DFT results

ilmenite CdTiO3; r2SCAN meta-GGA; lowest optical phonon at the zone centre (negative if imaginary) 114.6 cm⁻¹; mean electronic relative permittivity 5.177; long-wavelength refractive index (mean over directions) 2.275; birefringence (extraordinary less ordinary index) -0.164
H12CrAs4Cl2I (C2/m, #12); PET-OMat-S (machine-learned potential) (remark: doubtful: it relaxed to a cell whose proportions differ from the given one's by over 8%); lowest optical phonon at the zone centre (negative if imaginary) 25.43 cm⁻¹
GaCu2Zn (P4/mmm); DFT (PBE); lowest optical phonon at the zone centre (negative if imaginary) 90.64 cm⁻¹
PdCd3 (Pm-3m, #221), -3% strain applied along the [001] axis; PET-OMAD-S (machine-learned potential); lowest optical phonon at the zone centre (negative if imaginary) 91.69 cm⁻¹
WS2, 2D sheet, +0.5% uniaxial strain along the shortest lattice vector; DFT (PBE); lowest optical phonon at the zone centre (negative if imaginary) 280.7 cm⁻¹
ScHO2 (Cmc21), at 2 GPa; rev-vdW-DF2; lowest optical phonon at the zone centre (negative if imaginary) 171.3 cm⁻¹
orthorhombic Ca2Si, +5.4% shear deformation between [100] and [010]; DFT (PBEsol); lowest optical phonon at the zone centre (negative if imaginary) 92.00 cm⁻¹
Mn5Co4Pd (P4/m, #83); MACE-MPA-0 (machine-learned potential); lowest optical phonon at the zone centre (negative if imaginary) 112.1 cm⁻¹
MgZnO2 (P3m1, #156), +1% equibiaxial strain in (11-20); DFT (PBEsol); lowest optical phonon at the zone centre (negative if imaginary) 129.3 cm⁻¹; mean electronic relative permittivity 3.818
delafossite CuInO2, -2% equibiaxial strain in (0001); PET-OMat-S (machine-learned potential); lowest optical phonon at the zone centre (negative if imaginary) 119.7 cm⁻¹
PtNi3Al4 (R3); DFT (PBEsol); lowest optical phonon at the zone centre (negative if imaginary) 135.1 cm⁻¹
Heusler Co2MnGa; DFT (PBE); lowest optical phonon at the zone centre (negative if imaginary) 221.4 cm⁻¹